LiCoO₂(101̄4) on a ZnGa₂O₄(100) substrate, lattice match 2 was studied in r²SCAN+rVV10 with HSE06 band edges, where its valence offset (film less substrate) equals 2.80 eV and its conduction offset (film less substrate) equals 2.64 eV.

Within r²SCAN+rVV10 with HSE06 band edges, F-43m BeTe(110) on I4/mmm Ba4Sb2O(001) is found to have a valence offset (film less substrate) of -0.873 eV and a conduction offset (film less substrate) of 0.554 eV.